Calculations on TlNdTe4 in P4/nbm with HSE06+D3 (remark: 4f levels left out) yield a calculated smallest valence-to-conduction band separation at the same k-point of 1.63 eV and a calculated fundamental gap including spin–orbit effects of 0.47 eV.
Calculations on GeAsTe3 in R-3, rhombohedral with HSE06 hybrid DFT yield a calculated smallest valence-to-conduction band separation at the same k-point of 0.84 eV and a calculated fundamental gap including spin–orbit effects of 0.55 eV.
With r²SCAN+rVV10, we obtain for Ag3CdSi2AsSe5 in P1, triclinic (treated as non-magnetic) a calculated smallest valence-to-conduction band separation at the same k-point of 0.63 eV.
With HSE06 hybrid DFT, we obtain for monazite-type CaSeO4 in P21/c a calculated smallest valence-to-conduction band separation at the same k-point of 5.85 eV.
With HSE06 hybrid DFT, we obtain for YSeF in Cmcm, orthorhombic a calculated smallest valence-to-conduction band separation at the same k-point of 3.83 eV and a calculated fundamental gap including spin–orbit effects of 3.32 eV.
With HSE06 hybrid DFT, we obtain for Y2Mn2O7 in Fd-3m a calculated smallest valence-to-conduction band separation at the same k-point of 2.71 eV.
Calculations on CdAlBiTe (cadmium aluminum bismuth telluride) in R3m, rhombohedral with r2SCAN meta-GGA yield a calculated smallest valence-to-conduction band separation at the same k-point of 0.38 eV.
With HSE06 hybrid DFT, we obtain for stannite CuZn2InS4 in I-42m a calculated smallest valence-to-conduction band separation at the same k-point of 2.06 eV, a mass per unit volume of 4.38 g/cm^3 and an energy relative to competing phases of 3 meV/atom.
With HSE06 hybrid DFT, we obtain for PbUO4 in Pbcm a calculated smallest valence-to-conduction band separation at the same k-point of 3.33 eV, a calculated fundamental gap including spin–orbit effects of 2.92 eV, a mass per unit volume of 9.19 g/cm^3 and an energy relative to competing phases of -38 meV/atom.
With HSE06 hybrid DFT, we obtain for AgZn2InTe4 (silver zinc indium telluride) in I-42m, tetragonal a calculated smallest valence-to-conduction band separation at the same k-point of 1.47 eV.
Calculations on AgCd2AlO4 (silver cadmium aluminum oxide) in Pmn21, orthorhombic with HSE06 hybrid DFT yield a calculated smallest valence-to-conduction band separation at the same k-point of 1.94 eV.
Calculations on AgCdInS3 in Cc with HSE06 hybrid DFT yield a calculated smallest valence-to-conduction band separation at the same k-point of 1.68 eV.
With HSE06 hybrid DFT, we obtain for RbCu2I3 (rubidium copper iodide) in Pnma, orthorhombic a calculated smallest valence-to-conduction band separation at the same k-point of 3.59 eV and a calculated fundamental gap including spin–orbit effects of 3.38 eV.
With HSE06 hybrid DFT, we obtain for ZnHfO3 (zinc hafnium oxide) in R-3, rhombohedral a calculated smallest valence-to-conduction band separation at the same k-point of 5.99 eV and a calculated fundamental gap including spin–orbit effects of 5.74 eV.
Calculations on TlPaO3 (thallium protactinium oxide) in Pm-3m, cubic with HSE06 hybrid DFT yield a calculated smallest valence-to-conduction band separation at the same k-point of 4.19 eV, a mass per unit volume of 9.65 g/cm^3 and an energy relative to competing phases of -34 meV/atom.
Calculations on KAsO3 in P-1, triclinic with HSE06 hybrid DFT yield a calculated smallest valence-to-conduction band separation at the same k-point of 5.36 eV and a calculated fundamental gap including spin–orbit effects of 5.36 eV.
With HSE06 hybrid DFT, we obtain for K2NiF4-type Ca2SiO4 a calculated smallest valence-to-conduction band separation at the same k-point of 6.96 eV.
Calculations on HfTiO4 (hafnium titanium oxide) in P-1, triclinic with HSE06 hybrid DFT yield a calculated smallest valence-to-conduction band separation at the same k-point of 5.05 eV.
Calculations on LiY(CO3)2 in I-42d, tetragonal with HSE06 hybrid DFT yield a calculated smallest valence-to-conduction band separation at the same k-point of 7.07 eV and a calculated fundamental gap including spin–orbit effects of 6.97 eV.
With HSE06 hybrid DFT, we obtain for La12In20O47Se in P1 a calculated smallest valence-to-conduction band separation at the same k-point of 2.87 eV, a calculated fundamental gap including spin–orbit effects of 2.83 eV, a mass per unit volume of 6.59 g/cm^3 and an energy relative to competing phases of 52 meV/atom.
With HSE06 hybrid DFT, we obtain for GdSbBr6 in C2, monoclinic a calculated smallest valence-to-conduction band separation at the same k-point of 3.84 eV.
Calculations on Ba2CrTaO6 in P63/mmc with HSE06 hybrid DFT yield a calculated smallest valence-to-conduction band separation at the same k-point of 3.87 eV.
Calculations on Ba2HfS4 (barium hafnium sulfide) in I4/mmm, tetragonal with HSE06 hybrid DFT yield a calculated smallest valence-to-conduction band separation at the same k-point of 1.78 eV.
With HSE06 hybrid DFT, we obtain for CaGd4O7 (calcium gadolinium oxide) in C2/m, monoclinic a calculated smallest valence-to-conduction band separation at the same k-point of 4.07 eV and a calculated fundamental gap including spin–orbit effects of 4.05 eV.